[GGA-PBE] WTaGe2Si2 (P4mm) (remark: doubtful: it includes the strain energy of another functional's geometry): formation enthalpy = -0.16 eV atom⁻¹
[GGA-PBEsol] CdInAlO4 (R3m), +0.75% biaxial strain in the (0001) plane (remark: doubtful): direction-averaged optical dielectric constant = 4.641, direction-averaged n(0) = 2.154